First-principles data

Na2ZrI6 in R-3 by r2SCAN+rVV10 -> m$_{h}$ (∥ ab) 1.9 m_e, hole effective mass along the c axis 0.39 m_e
C10H18O2 in C2 by r2SCAN+rVV10 -> effective mass of holes in a direction inclined at 20° to [101] 9.1 m_e, b-axis hole mass m$_{h}$,b 26 m_e
RbBCl$_{3}$ in Pnnm, #58 by r2SCAN+rVV10 -> hole effective mass along the a axis 1.8 m_e, hole effective mass along the c axis 8.7 m_e
keatite (SiO$_{2}$) by r²SCAN -> m$_{h}$ (∥ ab) 5.1 m_e, hole effective mass along the c axis 23 m_e
Cs$_{2}$Zn$_{2}$O$_{3}$ in C2/m, #12 by r²SCAN -> hole effective mass along the a axis 1.4 m_e, b-axis hole mass m$_{h}$,b 1.9 m_e, hole effective mass perpendicular to the ab plane 32 m_e
KSb$_{5}$S$_{8}$ in Pc, #7 by r2SCAN+rVV10 -> effective mass of holes in a direction inclined at 20° to [101] 2.3 m_e, effective mass of holes in a direction inclined at 8° to [10−1] 9.3 m_e, b-axis hole mass m$_{h}$,b 15 m_e
Sr$_{2}$MgSe$_{3}$ in Pnma, #62 by r2SCAN+rVV10 -> hole effective mass along the c axis 0.50 m_e, hole effective mass along the a axis 1.3 m_e, b-axis hole mass m$_{h}$,b 2.3 m_e
CsPuBS4 in P-1 by r²SCAN -> effective mass of holes at 2° to the b-axis 0.57 m_e, m* of holes at 9° from the a-axis 1.8 m_e
botallackite (Cu$_{2}$(OH)$_{3}$Cl) by r2SCAN+rVV10 -> b-axis hole mass m$_{h}$,b 1.6 m_e, effective mass of holes in a direction inclined at 9° to [101] 12 m_e, effective mass of holes in a direction inclined at 8° to [10−1] 22 m_e
USc2Rb2S6 in C2/m by r2SCAN+rVV10 -> b-axis hole mass m$_{h}$,b 14 m_e, hole effective mass along the a axis 19 m_e
Cs$_{3}$NaCr$_{2}$O$_{8}$ in P-3m1, #164 by r²SCAN -> m$_{h}$ (∥ ab) 10 m_e, hole effective mass along the c axis 3.1 m_e
Tb$_{3}$InS$_{6}$ in Pnnm, #58 by r²SCAN -> b-axis hole mass m$_{h}$,b 1.1 m_e, hole effective mass along the c axis 1.6 m_e, hole effective mass along the a axis 1.8 m_e
Y$_{2}$As$_{4}$O$_{9}$ in P-1, #2 by r²SCAN -> hole mass 12° off the ab-plane normal 0.91 m_e, effective mass of holes at 15° to the b-axis 3.7 m_e, hole eff. mass (24° from bc-plane normal) 6.7 m_e
CuMg$_{14}$CoO$_{16}$ in Pmmm, #47 by r2SCAN+U -> hole effective mass along the a axis 2.0 m_e, b-axis hole mass m$_{h}$,b 19 m_e, hole effective mass along the c axis 34 m_e
NdPS in Pnma by r²SCAN -> hole effective mass along the a axis 1.7 m_e, hole effective mass along the c axis 2.9 m_e, b-axis hole mass m$_{h}$,b 3.1 m_e
NiBaO2 in Cmcm by r2SCAN+U -> hole effective mass along the c axis 0.67 m_e, hole effective mass along the a axis 5.6 m_e, b-axis hole mass m$_{h}$,b 15 m_e